Q: What does binary-encounter-Bethe (BEB) theory on Hartree-Fock orbitals with an ωB97M-V threshold give for gaseous RuEt(CO) (name: carbonyl(ethyl)ruthenium) (remark: not checked against measurements; Hartree-Fock's electronic state may differ from DFT's)?
A: The ionization rate constant K_iz for Maxwellian electrons at T_e = 2 eV is 6.9e-16 m³/s, the ionization rate constant K_iz for Maxwellian electrons at T_e = 3 eV is 4.3e-15 m³/s, the ionization rate constant K_iz for Maxwellian electrons at T_e = 5 eV is 2.3e-14 m³/s and the ionization rate constant K_iz for Maxwellian electrons at T_e = 10 eV is 1.1e-13 m³/s.

Q: What does PBEsol on r²SCAN geometries give for copper in place of an zirconium atom in amorphous Ni50Zr50 (average over sites) (remark: the same calculation in r2SCAN missed its lab check; a learned potential made the glass; only 1 site gave a value; sites were chosen for an easy hop of the host's atom)?
A: The vacancy-hop activation energy relative to Zr self-diffusion (migration barrier difference minus binding energy) is 0.42 eV.

Q: What does HSE give for a Mo_i center in alpha-quartz GeO2 (chemical potentials referenced to the elemental phases) (remark: a lower state may be missing; an unsure finite-size correction; a hybrid suits this metal reservoir poorly; not checked against measurements)?
A: The defect formation energy ΔH_D,q (q = +6, E_F = E_V) is -9.70 eV.

Q: What does r²SCAN on r²SCAN+rVV10 geometries give for one Ne atom in amorphous ZrO2 (at one cell's lowest site, centred 2.28 Å from the nearest atom of the undisturbed glass, closest contact Ne to O 2.48 Å) (remark: not checked against measurements; a learned potential made the glass)?
A: The solution energy E_sol (gas-phase reference, negative = bound) is 0.44 eV.

Task: estimate the r²SCAN+rVV10 with PBEsol's Born charges and ε∞ result for NaCl-type ZnO (stress-free, space group Fm-3m, pseudocubic axes a ≤ b ≤ c, single domain at 0 K and fixed strain).
Answer: a-axis static dielectric constant 21.5, static dielectric tensor component ε_bb 21.5 and static permittivity parallel to the c axis 21.5

Q: What does r²SCAN ΔSCF on r²SCAN+rVV10 geometries give for a Si atom (in Cl3Si; bonded to 3 Cl, and to Si of the surface) of reacted SiCl4 (split into Cl3Si (on Si) and Cl (on Si)) on clean Si(100)-p(2×2) with buckled dimers (0.85 nm⁻² coverage) (remark: not checked against measurements; other products may be lower)?
A: The silicon 2p3/2 core-electron binding energy shift (ΔCEBE) from Si bonded to 4 Cl in gaseous SiCl4 is -2.83 eV, the Si 2p3/2 initial-state shift vs. Si bound to 4 Cl in SiCl4(g) is -0.78 eV and the final-state term of ΔBE(Si 2p3/2) vs. gas-phase SiCl4 (reference Si bonded to 4 Cl) is -2.05 eV.

Q: What does r²SCAN+rVV10 give for the etch step *NbOCl + *Cl → NbOCl2(g) (the Nb is an adatom, and takes Cl from the terrace) on Nb(110) with 4.9 Cl per nm² on its terrace (1.23 nm² cell) (remark: not checked against measurements; the saddle may be that of another motion)?
A: The activation energy is 0.70 eV and the activation energy of the reverse reaction, measured from the adsorbed products is 0.28 eV.

Task: estimate the DD-r²SCAN result for a N_O center in InGaZnO4 in P2/m, No. 10 (cations ordered, O site, first shell of 2 Ga + 2 Zn with mean distance 2.03 Å, m_tot = 2 μB at q = +1 and 1 μB at q = 0, metastable (not lowest-energy) state at q = +1) (remark: one charge is never the lowest (negative U); from an extrapolated curve; such barriers missed their lab check, and real ones can be far lower).
Answer: height of the crossing point above the initial-state minimum in the configuration coordinate diagram, hole capture at q = 0 0.00 eV

Q: What does GGA-PBEsol give for wurtzite GaN with Be on 16.7% of the cation sites and Ti on 16.7% of the cation sites (stress-free, one quasi-random Ga32Be8Ti8N48 cell, single domain) (remark: not checked against measurements)?
A: The piezoelectric tensor component e33 is 1.26 C/m², the piezoelectric tensor component e31 is -0.34 C/m², the piezoelectric tensor component e15 is -0.15 C/m² and the effective piezoelectric stress coefficient e31,f of a clamped film is -0.80 C/m².

Task: estimate the r²SCAN ΔSCF result for an O atom (of a hydroxyl; neighbours Zn at 2.03 Å (which has 4 O), In at 2.20 Å (6 O); H at 0.985 Å; 0.99 Å from the defect) at interstitial H (charge -1; as a hydroxyl; nearest metals Zn at 2.4 Å, In at 2.4 Å, In at 2.8 Å, Zn at 3.0 Å and In at 3.0 Å) in amorphous In-Zn-O with In:Zn = 1:2 (remark: a learned potential made the glass; it may ionize in a larger cell; metals trap two of the electrons, and in HSE06 such forms are almost never as stable as charge +1; without the cell's charged background, about 0.2 eV higher per unit of positive charge).
Answer: O 1s XPS binding energy shift vs. the mean over O atoms in the defect-free film 0.57 eV

Task: estimate the harmonic transition-state theory on rev-vdW-DF2 result for the decomposition of surface-bound HCOOH to surface-bound COOH and H on Ir(111) with 11.6 coadsorbed F atoms per nm² (surface cell area 1.03 nm²) (remark: this method missed its lab check on clean surfaces' barriers).
Answer: log10 of the forward rate constant in s⁻¹ at 200 °C 4.4, log10 of the forward rate constant in s⁻¹ at 300 °C 5.8, log10 of the forward rate constant in s⁻¹ at 400 °C 6.8 and log10 of the reverse rate constant in s⁻¹ at 300 °C, per site at unit coverages 3.1

Q: What does r²SCAN give for a free-standing 0.68 nm thick (112) film of NbAs in I41md (6 atomic layers, unlike faces with the top one Nb-terminated) (remark: this method missed its lab check on elements' work functions; magnetic here, unlike the bulk, perhaps spuriously; counted from a Fermi level inside its gap)?
A: The electron work function W, mean of the top and bottom sides is 4.20 eV.